RbInTe$_{2}$ (I4/mcm), (211)-oriented surface by r2SCAN+rVV10 → γ$_{surf}$ 0.3 J/m²
Ti$_{9}$SnO$_{20}$ (C2/m), (10$\bar{1}$)-oriented surface by DFT (r2SCAN) → γ$_{surf}$ 0.9 J/m²
Mg$_{2}$PdIn$_{2}$ (I4/mmm), (001)-oriented surface by DFT (r2SCAN) → γ$_{surf}$ 0.4 J/m²
ordered GaAs$_{0.75}$P$_{0.25}$ (P$\bar{4}$3m), (311)-oriented surface by DFT (r2SCAN) → γ$_{surf}$ 0.9 J/m²
InNb$_{3}$O$_{9}$ (P2$_{1}$), (010)-oriented surface by r2SCAN+rVV10 (remark: may be polar) → γ$_{surf}$ 1.2 J/m²
Nb$_{2}$Ni$_{3}$Ga (P6$_{3}$/mmc), (20$\bar{2}$3)-oriented surface by DFT (r2SCAN) → γ$_{surf}$ 2.4 J/m²
Zr$_{5}$Ge$_{4}$ (P4$_{1}$2$_{1}$2), (210)-oriented surface by DFT (r2SCAN) → γ$_{surf}$ 1.8 J/m²
Ba$_{2}$AuTaO$_{6}$ (P2$_{1}$/m), (001)-oriented surface by DFT (r2SCAN) (remark: may be polar) → γ$_{surf}$ 0.9 J/m²
Lu$_{3}$P$_{2}$Se (P$\bar{3}$m1), (10$\bar{1}$2)-oriented surface by DFT (r2SCAN) → γ$_{surf}$ 0.8 J/m²
Sc$_{6}$CAs$_{2}$ (P2$_{1}$/c), (001)-oriented surface by DFT (r2SCAN) → γ$_{surf}$ 1.3 J/m²
CaCr$_{2}$O$_{4}$ (Pnma), (101)-oriented surface by DFT (r2SCAN) → γ$_{surf}$ 2.0 J/m²
Pb3Cu6ZnFe2S12 (I-4), (112) surface by DFT (r2SCAN) → γ$_{surf}$ 0.4 J/m²
Ga$_{2}$TiO$_{5}$ (Cmcm), (043)-oriented surface by DFT (r2SCAN) → γ$_{surf}$ 1.0 J/m²
Y$_{2}$Ge (P$\bar{6}$2m), (11$\bar{2}$0)-oriented surface by DFT (r2SCAN) → γ$_{surf}$ 1.1 J/m²
KSbS$_{2}$ (P2$_{1}$/c), (001)-oriented surface by r2SCAN+rVV10 → γ$_{surf}$ 0.3 J/m²
NiGa$_{2}$O$_{4}$ (Imma), (110)-oriented surface by r2SCAN+U → γ$_{surf}$ 1.6 J/m²